Simulation summary

The point defect Zr_V in Nb2VMo [F-43m, no. 216] (1 in every 8 substituted) was studied in r2SCAN+SOC, where its DOS near EF (about ±0.4 eV) equals 1.187 states/eV per atom. Re substituting for Ta in alpha-Ta2C [P-3m1] (1 in 18) was studied in DFT-r2SCAN, where its DOS near EF (about ±0.4 eV) equals 0.296 states/eV per atom. The point defect V_Pt[0] (site 2 of 2) in Pt4Cu3 [R3, no. 146] (28 atoms/cell) was studied in DFT-PBEsol, where its DOS near EF (about ±0.4 eV) equals 0.811 states/eV per atom. ordered Ta0.25Nb1.75N [P3m1, no. 156] was studied in SG4, where its DOS near EF (about ±0.4 eV) equals 0.428 states/eV per atom.